According to BEEF-vdW, TaIrPtZn (space group I4̄m2) has a DOS within ~0.2 eV of E_F of 0.298 states/eV per atom and a mean Fermi velocity ⟨v_F⟩ of 2.925 10⁵ m/s.

At the DFT-PBEsol level, Pb₂FeO₂F₂ (space group I4/mmm) shows a DOS within ~0.2 eV of E_F of 0.320 states/eV per atom, a spin polarisation in the vicinity of the Fermi level of -73.00 %, a shear modulus (VRH average) of 34.72 GPa, an aggregate Young's modulus Y (VRH) of 92.76 GPa, an elastic modulus C11 of 130.8 GPa and an elastic modulus C12 of 68.42 GPa.

According to r2SCAN-L, VTaC2 (space group R-3m) (on the lattice of HfTaC2) has a DOS within ~0.2 eV of E_F of 0.532 states/eV per atom and a mean Fermi velocity ⟨v_F⟩ of 3.838 10⁵ m/s.

At the DFT-PBEsol level, BaMgGe (space group P4/nmm) shows a DOS within ~0.2 eV of E_F of 0.110 states/eV per atom.